DFT results

Br2 Gd2 N1 (space group P-3m1, no. 164) by HSE → calculated band gap 0.00 eV
C1 Y6 Zn23 (space group Fm-3m, no. 225) by r²SCAN → unscreened plasma energy of free electrons 3.65 eV, lowest plasmon 12.97 eV, plasmonic quality −ε1/ε2 at 633 nm 0.04, sunlight absorbed by an opaque piece 39 %, daylight through a 10 nm film 19 %, mean interband ε2 from 800 to 2500 nm 39